Calculated properties

- 4H-silicon carbide (P6$_3$mc, no. 186), titanium interstitial defect ($\mathrm{Ti_{i}}$), 4H polytype, charge +1, spin 3/2, about C3v symmetry, nucleus: C with 4 Si at 1.86 to 1.89 Å, 3.94 Å from the atom with the most spin, mean of 3 alike: PBEsol on HSE06 geometries isotropic ¹³C hyperfine coupling a 5.89 MHz, axial ¹³C hyperfine coupling b (A∥ = a + 2b) 0.30 MHz, net spin on the atom (in its Voronoi cell) 0.010 electrons